Calculated properties

## tetragonal MnFe intermetallic (P4/mmm, tetragonal), +2.4% [001] uniaxial strain
r²SCAN results
remark: doubtful
density of states within about 0.2 eV of the Fermi energy: 1.419 states/eV per atom
avg. Fermi velocity v_F: 3.296 10⁵ m/s
strain-induced change in total energy: 4.887 meV per atom
axial stress under uniaxial loading (tensile positive): 6.631 GPa

## B2 RuAl (Pm-3m, cubic), -0.8% [001] uniaxial strain
r2SCAN+rVV10 results
density of states within about 0.2 eV of the Fermi energy: 0.749 states/eV per atom
avg. Fermi velocity v_F: 5.857 10⁵ m/s
strain-induced change in total energy: 0.710 meV per atom
axial stress under uniaxial loading (tensile positive): -2.092 GPa

## orthorhombic titanium tantalum niobium nitride (TiTaNbN3) (Imm2, orthorhombic), uniaxial strain ∥ [010]: +1%, transverse dimensions constant
r²SCAN results
density of states within about 0.2 eV of the Fermi energy: 0.388 states/eV per atom
strain-induced change in total energy: 2.092 meV per atom
axial stress under uniaxial loading (tensile positive): 6.566 GPa

## orthorhombic SnHgSeTe (Pmm2, orthorhombic), +3% [010] uniaxial strain
rSCAN results
density of states within about 0.2 eV of the Fermi energy: 0.192 states/eV per atom
avg. Fermi velocity v_F: 6.881 10⁵ m/s
strain-induced change in total energy: 6.280 meV per atom
axial stress under uniaxial loading (tensile positive): 2.257 GPa

## hexagonal Cd2AsF (P-6m2, hexagonal)
GGA-PBEsol results
density of states within about 0.2 eV of the Fermi energy: 0.131 states/eV per atom

## orthorhombic CaEuAl8 intermetallic (Cmmm, orthorhombic)
GGA-PBE results
remark: doubtful
density of states within about 0.2 eV of the Fermi energy: 0.347 states/eV per atom
degree of spin polarisation around E_F: 17.00 %

## orthorhombic TaNb intermetallic (Cmmm, orthorhombic)
LDA results
density of states within about 0.2 eV of the Fermi energy: 1.353 states/eV per atom
avg. Fermi velocity v_F: 5.572 10⁵ m/s

## hexagonal zirconium chromium nitride (ZrCrN2) (P-6m2, hexagonal)
GGA-PBE results
remark: doubtful
density of states within about 0.2 eV of the Fermi energy: 0.452 states/eV per atom

## cubic gold gallium silicide (AuGaSi) (F-43m, cubic)
GGA-PBE results
density of states within about 0.2 eV of the Fermi energy: 0.355 states/eV per atom
avg. Fermi velocity v_F: 10.18 10⁵ m/s
elastic constant C11: 81.44 GPa
elastic constant C12: 77.25 GPa
elastic constant C44: -16.49 GPa

## TaGe (F-43m)
GGA-PBE results
density of states within about 0.2 eV of the Fermi energy: 0.841 states/eV per atom
avg. Fermi velocity v_F: 3.756 10⁵ m/s
elastic constant C11: 97.84 GPa
elastic constant C12: 84.62 GPa
elastic constant C44: -11.62 GPa

## NbPt2Se4Te2 (C2/m)
GGA-PBEsol results
density of states within about 0.2 eV of the Fermi energy: 0.749 states/eV per atom

## tetragonal Fe2CoNi intermetallic (P4/mmm, tetragonal)
GGA-PBE results
density of states within about 0.2 eV of the Fermi energy: 1.132 states/eV per atom
avg. Fermi velocity v_F: 2.430 10⁵ m/s
degree of spin polarisation around E_F: -74.87 %
largest local magnetic moment (spin contribution): 2.658 Bohr magnetons